Simulation summary

crystal  symmetry  case  method  result
ZnSi2S  #160  temperature: 300  Boltzmann equation in r2SCAN+rVV10  r²SCAN+rVV10 κ_l,avg at T = 300 K 21.3 W/(m·K); r2SCAN BTE phonon thermal conductivity κ_ph in the direction of poorest heat conduction at 300 K 18.59 W/(m·K); ratio of κ_L in the most conductive direction to that in the least conductive at 300 K (Boltzmann transport, r²SCAN) 1.21; mean relative phonon linewidth at 300 K (BTE, r2SCAN) 0.86 %; Wigner coherence term as a fraction of the total lattice thermal conductivity at 300 K (r2SCAN, Boltzmann transport) 0.38 %
TlAl3As4  #121  -  r2SCAN+rVV10  bulk modulus 70 GPa